DFT results

PBEsol predicts that SnPbSi2O8 (space group P2/m) has a volume of 10.4 Å³ per atom.
HSE06 gives RbLiZnF6 (space group P312, No. 149) (+0.75% [0001] uniaxial strain) a volume of 16.0 Å³ per atom.